Task: estimate the HSE06 with spin–orbit coupling result for positive charge carriers (holes) in double perovskite Ba2CaWO6 [#225].
Answer: Seebeck coefficient at 600 K (doping 1e+18 per cm³) 824 μV/K, Seebeck coefficient at 600 K (doping 1e+19 per cm³) 626 μV/K, Seebeck coefficient at 600 K (doping 1e+20 per cm³) 428 μV/K and Seebeck coefficient at 600 K (doping 1e+21 per cm³) 230 μV/K

Q: What does r2SCAN with spin–orbit coupling give for n-type conduction in Zn4V2O9 [#4]?
A: The Seebeck coefficient at 600 K (doping 1e+18 per cm³) is -703 μV/K, the Seebeck coefficient at 600 K (doping 1e+19 per cm³) is -504 μV/K, the Seebeck coefficient at 600 K (doping 1e+20 per cm³) is -305 μV/K and the Seebeck coefficient at 600 K (doping 1e+21 per cm³) is -99 μV/K.

Task: estimate the r2SCAN with spin–orbit coupling result for positive charge carriers (holes) in vacancy-ordered double perovskite Cs2TeCl6.
Answer: Seebeck coefficient at 600 K (doping 1e+18 per cm³) 759 μV/K, Seebeck coefficient at 600 K (doping 1e+19 per cm³) 560 μV/K, Seebeck coefficient at 600 K (doping 1e+20 per cm³) 361 μV/K and Seebeck coefficient at 600 K (doping 1e+21 per cm³) 156 μV/K

Task: estimate the r2SCAN with spin–orbit coupling result for n-type conduction in Sr2ZnAsP [#36].
Answer: Seebeck coefficient at 600 K (doping 1e+18 per cm³) -483 μV/K, Seebeck coefficient at 600 K (doping 1e+19 per cm³) -296 μV/K, Seebeck coefficient at 600 K (doping 1e+20 per cm³) -144 μV/K and Seebeck coefficient at 600 K (doping 1e+21 per cm³) -63 μV/K